a (102)-oriented orthorhombic MoGe₂ surface (outermost layer Ge, subsurface Ge and Ge) was studied in r²SCAN, where its work function φ equals 4.47 eV.
A vacant Er site in ScEr₃K₄O₈ (space group R-3m) (at the allowed chemical potentials that minimize its formation energy) was studied in r²SCAN with HSE06 band edges, where its energy of defect formation with the Fermi level at the gap centre equals 1.03 eV.
A neutral vacant Cu site in Ga₂CuAgO₄ (space group P-6m2) (Cu-rich conditions) was studied in r²SCAN, where its energy of formation with atoms fixed at their unrelaxed positions equals 1.15 eV.
Within r²SCAN+rVV10, paired Te-on-Zn and Zn-on-Te antisites in wurtzite ZnTe (space group P6₃mc) (charge: 0) is found to have an antisite pair formation energy (nearby sites) of 5.49 eV.
Within r²SCAN+rVV10 with HSE06 band edges, a Ba self-interstitial in Bi₂CaBa₂ (space group Cmc2₁) (at the allowed chemical potentials that minimize its formation energy) (remark: further charges may be stable) is found to have an energy of formation for net charge +2 with the electron chemical potential at the VBM of -1.02 eV and an energy of formation for net charge +1 with the electron chemical potential at the VBM of 0.14 eV.
Sn on Bi's site in BiO(IO3) (space group Pca21) was studied in r²SCAN+rVV10 with HSE06 band edges (remark: further charges may be stable), where its emission FWHM at 300 K for hole capture in charge state -1 equals 0.61 eV.
a (100)-oriented defect chalcopyrite Ga₂ZnSe₄ surface (outermost layer a half layer of Se, subsurface ZnGa₂, from the bulk band edges) was studied in HSE, where its EA equals 4.48 eV.
A pair made of interstitial H and C at the O position in quartz (SiO₂) (space group P3₂21) was studied in HSE, where its pairing energy (p-type limit, EF = Ev, positive if bound) equals -2.92 eV, its pairing energy (EF = Ev + Eg/2, positive if bound) equals 3.30 eV, its pairing energy (n-type limit, EF = Ec, positive if bound) equals -0.29 eV and its pairing energy (neutral defects, positive if bound) equals 4.98 eV.